Simulation summary

Se-substituted AlAs (F-43m, 1.56% Se occupancy on the As site, 3.4×10²⁰ cm⁻³), periodic array of neutral dopants, at the undoped r2SCAN lattice, no spin-orbit coupling by LAK on r2SCAN geometries (remark: not checked against measurements) => shift on doping of the lowest level into which the conduction band edge splits -0.081 eV, spectral weight of the lowest level into which the conduction band edge splits 32 %, shift on doping of the second-lowest level into which the conduction band edge splits -0.001 eV, spectral weight of the second-lowest level into which the conduction band edge splits 67 %
Sc-substituted GaP (F-43m, 3.12% Sc occupancy on the Ga site, 7.7×10²⁰ cm⁻³), periodic array of neutral dopants, at the undoped r2SCAN lattice, no spin-orbit coupling by DFT (r2SCAN) (remark: not checked against measurements) => shift on doping of the lowest level into which the conduction band edge splits -0.129 eV, spectral weight of the lowest level into which the conduction band edge splits 71 %, shift on doping of the second-lowest level into which the conduction band edge splits 0.140 eV, spectral weight of the second-lowest level into which the conduction band edge splits 13 %
InGaZnO4 (R3m) containing 1.4×10²¹ cm⁻³ of Pb_Ga defects (11.1% of Ga sites), crystal with Ga and Zn in separate layers, periodic array of neutral dopants, at the undoped r2SCAN lattice, no spin-orbit coupling by LAK on r2SCAN geometries (remark: not checked against measurements; its carriers are neither clearly free nor bound; the conduction band edge is ill-defined) => shift on doping of the lowest level into which the conduction band edge splits (majority spin) -0.985 eV, spectral weight of the lowest level into which the conduction band edge splits (majority spin) 57 %, shift on doping of the second-lowest level into which the conduction band edge splits (majority spin) 0.800 eV, spectral weight of the second-lowest level into which the conduction band edge splits (majority spin) 42 %
O-doped 4H-SiC (P6₃mc, 1.56% of C sites substituted, 7.6×10²⁰ cm⁻³), periodic array of neutral dopants, site beside 4 Si (quasi-cubic), at the undoped r2SCAN lattice, site symmetry m, no spin-orbit coupling by DFT (r2SCAN) (remark: not checked against measurements; another form is close in energy, and other methods may prefer it) => shift on doping of the lowest level into which the conduction band edge splits 0.002 eV, spectral weight of the lowest level into which the conduction band edge splits 62 %, shift on doping of the second-lowest level into which the conduction band edge splits 0.097 eV, spectral weight of the second-lowest level into which the conduction band edge splits 14 %, shift on doping of the third-lowest level into which the conduction band edge splits 0.443 eV, spectral weight of the third-lowest level into which the conduction band edge splits 12 %